Calculated properties

## Fe$_{2}$Co$_{4}$GaSi (11$\bar{2}$0) surface [R$\bar{3}$m]
r²SCAN results
γ$_{surf}$: 2.37 J/m²

## zircon-type GdVO$_{4}$ (100) surface
r2SCAN+U results
IP: 7.51 eV

## Ca$_{2}$RuIrO$_{6}$ [P2$_{1}$/c]
r²SCAN results
modulus of rigidity (G): 79 GPa
Young's modulus (Y): 209 GPa

## Li3Cd [I4/mmm]
r²SCAN results
V/N: 18.4 Å^3/atom

## C1b MnPtSb
r2SCAN+DMFT at 600 K with a fixed double counting, paramagnetic, with an assumed rate for phonons results
DMFT resistivity in the paramagnetic state at 600 K: 170 micro-ohm cm
paramagnetic DMFT Seebeck coefficient at 600 K: 14 μV/K

## NaMgSn [Imm2]
r²SCAN results
net magnetic moment μ: 0.00 μB/atom

## Pd$_{3}$Bi$_{2}$S$_{2}$ [I2$_{1}$3]
r²SCAN results
compression modulus: 72 GPa

## Sb3AsTe6 [R3m]
r2SCAN+D4 results
calculated Kane parameter E$_{p}$ for the transition across the lowest direct bandgap: 0.65 eV